First-principles data

We ran r2SCAN (VASP, on a learned potential's structure, cutoff ev: 600, mesh: 3) on silicon diffusion via Si⁰-Si²⁺-O at the model A SiO2/Si(001) interface (entry 32, Si-Si bond length 2.36 Å, Si-O-Si bond angle 142°) and found that its energy change in the hop is 0.09 eV.